Calculated properties

Formula  Space group  Case  Functional  Remark  Result
Ti4O5  I4/m  Ta dopant on a Ti site (TaTi), 6.25% Ta doping  DFT (r2SCAN)  -  unit-cell parameter c 4.105 Å; avg. dopant–NN distance (6 neighbors) 2.122 Å; ΔV_atom/V_atom 1.094 %
β-gallium(II) telluride  -  S dopant on a Te site (STe), sublattice concentration 1/16  r²SCAN+D3(BJ)  doubtful  unit-cell parameter c 16.96 Å
MgCdZn3Te5  Imm2  Br dopant on a Te site (BrTe) (site 4 of 5), 10% Br doping  DFT (r2SCAN)  doubtful  unit-cell parameter c 31.34 Å
zinc silicate (Zn2SiO4)  I-42d  Sc dopant on a Zn site (ScZn), sublattice concentration 1/8  DFT (r2SCAN)  -  unit-cell parameter c 6.497 Å; avg. dopant–NN distance (4 neighbors) 2.038 Å; ΔV_atom/V_atom 2.021 %